[DFT-PBEsol] WC-type NbN (112̄0) surface (No. 187), slab thickness = 4.4 Å: surface energy γ = 3.2 J m-2
[HSE03] ScIn3N4 (P4/mmm), under -3% of biaxial strain in the (001) plane: computed largest spacing between adjacent energy levels near the Fermi level = 1.137 eV, computed highest occupied to lowest unoccupied eigenvalue gap = 1.137 eV
[vdW-DF-C09] Hf₂TiSnS₈, freestanding sheet: computed band-gap energy = 0.6 eV
[HSE06@PBE] monoclinic NaOH (P21/m), (010) surface, 5.1 Å film: valence band maximum below the vacuum level = 5.6 eV
[DFT-PBE] TaVB₄ (No. 71): mean interatomic distance between vanadium and its 12 nearest neighbouring atoms = 2.379 angstrom
[DFT-r2SCAN] LaTi3Si4 (Pm): electronic DOS in a window of about ±0.4 eV centered on the Fermi energy = 0.577 states/eV per atom
[DFT-PBE] PtCuAl₄ (No. 97), substitutional Si impurity at the Al site (SiAl), site fraction 1/16: electronic DOS in a window of about ±0.4 eV centered on the Fermi energy = 0.348 states/eV per atom
[DFT-PBEsol] HfVN₂ (112̄0) surface (No. 187), slab thickness = 4.4 Å: surface energy γ = 2.4 J m-2
[DFT-r2SCAN] Ga3AsP2O12 (C2) (remark: doubtful): directional harmonic mean hole mass ⟨1/m_h*⟩⁻¹ = 3.528 m_0
[HSE03] Cd₃Zn₃S₅Te (No. 156), neutral Zn-on-Cd antisite (ZnCd) (site 3 of 3), 36-atom supercell: computed largest spacing between adjacent energy levels near the Fermi level = 0.871 eV, computed highest occupied to lowest unoccupied eigenvalue gap = 0.871 eV
[AM05] CoPdSi₂ (010) surface (No. 11), slab thickness = 9.9 Å: electronic DOS in a window of about ±0.2 eV centered on the Fermi energy = 0.394 states/eV per atom
[DFT-r2SCAN] PdSe (No. 194) (remark: doubtful: it includes the strain energy of another functional's geometry): ΔH_f = -0.3 eV per atom
[PBE+D3(BJ)] Sb₂S₃ (No. 12), freestanding sheet, 3-layer-thick film: computed band-gap energy = 0.9 eV; vs experimental value: bulk Sb2S3 (orthorhombic, Pnma): band gap = 1.7 eV (300 K)
[MS2] 2H-WTe₂ (No. 194), freestanding sheet, 3-layer-thick film: directional harmonic mean hole mass ⟨1/m_h*⟩⁻¹ = 0.396 m_0
[DFT-PBEsol] Nb₃Mo₄ (110) surface (No. 12), slab thickness = 4.4 Å: work function φ = 4.4 eV
[PET-OMat-S (machine-learned potential)] Cu₄SbAs (No. 99), substitutional Ge impurity at the As site (GeAs), site fraction 1/4: substitution energy E_sub = 0.1 eV
[PET-OMat-S (machine-learned potential)] CeCu2Ge2 (I4/mmm), Sb substituting for Ge, 1 in 10: substitution energy E_sub = 0.3 eV
[PET-OMat-S+D3(BJ) (machine-learned potential)] BiSb₃SeTe₅ (No. 8), neutral vacancy on the Sb sublattice (VSb) (site 3 of 3), 30-atom supercell, referenced to the pure elements: formation energy = 1.4 eV
[HSE06@PBE] AlBP₂ (112̄0) surface (No. 156), slab thickness = 3.5 Å: CBM depth below vacuum = 4.1 eV
[DFT-PBEsol] Sc₄InAl₂GaN₈ (No. 10): crystallographic density D_x = 5.246 g cm⁻³, average distance from each atom to its closest neighbor = 2.144 angstrom, a-axis lattice constant = 5.380 angstrom, unit-cell parameter b = 3.085 angstrom, lattice parameter c = 10.26 angstrom, angle between the a and c axes of the conventional cell = 99.73 °
[DFT-PBEsol] In₂GaAs₃ (No. 9): a-axis lattice constant = 7.277 angstrom, unit-cell parameter b = 12.63 angstrom, lattice parameter c = 7.265 angstrom, crystallographic density D_x = 5.522 g cm⁻³, average distance from each atom to its closest neighbor = 2.516 angstrom, angle between the a and c axes of the conventional cell = 109.3 °
[DFT-PBE] InGa₂Al₃N₆ (No. 8), neutral vacancy on the N sublattice (VN) (site 6 of 6), 36-atom supercell: mean radial shift ⟨Δr⟩ of the defect's first neighbours (negative if inward) = -0.010 angstrom, maximum change in position of a host atom = 0.337 angstrom
[DFT-PBEsol] CsRbO2 (Imm2): a-axis lattice constant = 4.211 angstrom, unit-cell parameter b = 6.192 angstrom, lattice parameter c = 7.226 angstrom
[PBE+D4] CuPt-ordered InGaSb2 (R3m), (11-20) surface, 8.9 Å film (remark: doubtful: it includes the strain energy of another functional's geometry): surface energy γ = 0.6 J m-2
[DFT (LDA)] bcc Fe (110) surface, slab thickness = 9.9 Å: computed band-gap energy = 0.0 eV; vs experimental value: bulk Fe (Im-3m): band gap = 0 eV (a metal, no gap)
[PET-OMat-S (machine-learned potential)] WMoSi4 (Cmmm), (100) surface, 9.0 Å film: surface energy γ = 2.0 J m-2
[MS2] HfSeTe (No. 156): electronic DOS in a window of about ±0.2 eV centered on the Fermi energy = 0.200 states/eV per atom, mean magnitude of the group velocity on the Fermi surface = 4.138 10⁵ m/s
[DFT-r2SCAN] NiCu2Al (R-3m), (11-20) surface, 6.5 Å film: work function φ = 4.5 eV
[r2SCAN+D3(BJ)] NbWS₂Te₂ (No. 8), freestanding sheet, 2-layer-thick film: cleavage energy E_cl = 0.5 J m-2
[DFT (LDA)] BiAsN2F2 (C2/c), sheet, 2 layers: valence band maximum below the vacuum level = 6.3 eV
[DFT-PBE] Zr₄GaAl₃ (No. 47): atomic volume = 19 Å^3/atom
[DFT-r2SCAN] RhCo (100) surface (No. 59), slab thickness = 7.8 Å: magnetization M = 1.5 μB/atom